Computed values

Compound  Case  Functional  Shortest nonbonded distance from adsorbate P to surface N [Å]  Largest change in P-Cl bond length on adsorption [Å]
PCl₃/β-Si₃N₄(0001) with 6.0 NH₂ and 6.0 NH per nm²  molecularly adsorbed at 0.67 per nm²  r²SCAN+rVV10  3.02  0.041